Calculated properties

With r²SCAN, we obtain for vacancy-compensated Sc-doped Hf0.5Zr0.5O2 (monoclinic, P21/c) with 6.25% Sc on cation sites and 1.56% vacancies on O sites (ε_xx = ε_yy = -2% referred to the polar phase's (111) plane, this phase's own lowest-energy orientation, one SQS realization, Hf15Zr15Sc2O63) (remark: not checked against measurements; the monoclinic phase is strongly distorted) a mean static permittivity (at fixed strain) of 21.6, a static permittivity normal to the film (at fixed strain, with its long axis at about 55° to the film's normal, its twofold axis at about 55° to the film's normal and the normal within its acute angle) of 21.4, a mean optical permittivity of 4.67, a lowest principal static permittivity (at fixed strain) of 16.3, a middle principal static permittivity (at fixed strain) of 21.3 and a highest principal static permittivity (at fixed strain) of 27.2.
Calculations on tetragonal (P42/nmc) ZrO2 with Yb on 6.25% of the cation sites and compensating vacancies on 1.56% of the O sites (stress-free, one quasi-random Zr30Yb2O63 cell) with r2SCAN+rVV10 (remark: this method missed its lab check) yield a mean static permittivity (at fixed strain) of 40.7, a lowest principal static permittivity (at fixed strain) of 20.5, a middle principal static permittivity (at fixed strain) of 50.3 and a highest principal static permittivity (at fixed strain) of 51.3.
With HSE, we obtain for polar orthorhombic (Pca21) HfO2 with Al on 12.5% of the cation sites, Ce on 6.25% of the cation sites and compensating vacancies on 3.12% of the O sites (stress-free, one quasi-random Hf26Al4Ce2O62 cell) (remark: the polar phase is strongly distorted) a mean static permittivity (at fixed strain) of 25.8, a static permittivity along the long axis a (at fixed strain) of 20.6, a static permittivity along b (at fixed strain) of 25.3 and a static permittivity along the polar axis c (at fixed strain) of 31.7.
With r²SCAN, we obtain for gallium-doped tetragonal Hf0.5Zr0.5O2 (space group P42/nmc) with Ga on 6.25% of its cation sites and compensating vacancies on 1.56% of its O sites (ε_xx = ε_yy = -1% referred to the polar phase's (001) plane, this phase's own lowest-energy orientation, one SQS realization, Hf15Zr15Ga2O63) (remark: the same calculation in r2SCAN+rVV10 missed its lab check; the tetragonal cell is distorted, and is tetragonal only on average; linear only in small fields) a mean static permittivity (at fixed strain) of 43.7, a static permittivity normal to the film (at fixed strain, with its fourfold axis in the film's plane) of 65.5, a lowest principal static permittivity (at fixed strain) of 19.0, a middle principal static permittivity (at fixed strain) of 46.3 and a highest principal static permittivity (at fixed strain) of 65.6.
With GGA-PBEsol, we obtain for (Mg, Ta) co-doped SrHfO3 perovskite (1 Mg and 2 Ta on Hf sites per 8 f.u.) (lowest arrangement found, stress-free, space group P-1, pseudocubic axes a ≤ b ≤ c, single domain at 0 K and fixed strain) (remark: the same calculation in r2SCAN+rVV10 missed its lab check) a mean static permittivity of 33.8, a static permittivity along a of 34.6, a static permittivity along b of 34.5 and a static permittivity along c of 32.2.
Calculations on polar orthorhombic (Pca21) HfO2 with In on 6.25% of the cation sites and compensating vacancies on 1.56% of the O sites ((111) film at +2% biaxial strain, one quasi-random Hf30In2O63 cell) with GGA-PBEsol (remark: not checked against measurements) yield a mean static permittivity (at fixed strain) of 24.7, a static permittivity normal to the film (at fixed strain) of 22.5, a mean optical permittivity of 5.09, a static permittivity along the long axis a (at fixed strain) of 21.0, a static permittivity along b (at fixed strain) of 26.9 and a static permittivity along the polar axis c (at fixed strain) of 26.1.
With r2SCAN+rVV10, we obtain for Cd-doped polar orthorhombic ZrO2 (Pca2₁) with Cd on 9.38% of cation sites and charge-compensating vacancies on 4.69% of O sites (fully relaxed, single Zr29Cd3O61 SQS) (remark: the polar phase is strongly distorted; linear only in small fields) a mean static permittivity (at fixed strain) of 32.7, a static permittivity along the long axis a (at fixed strain) of 24.5, a static permittivity along b (at fixed strain) of 28.4 and a static permittivity along the polar axis c (at fixed strain) of 45.1.
Calculations on monoclinic P21/c ZrO2 doped with 6.25% Ti on the cation sites (ε_xx = ε_yy = -1% referred to the polar phase's (001) plane, this phase's own lowest-energy orientation, one SQS realization, Zr30Ti2O64) with r²SCAN (remark: not checked against measurements) yield a mean static permittivity (at fixed strain) of 21.0, a static permittivity normal to the film (at fixed strain, with its long axis along the film's normal and its twofold axis in the film's plane) of 17.2, a mean optical permittivity of 4.99, a lowest principal static permittivity (at fixed strain) of 16.7, a middle principal static permittivity (at fixed strain) of 22.9 and a highest principal static permittivity (at fixed strain) of 23.5.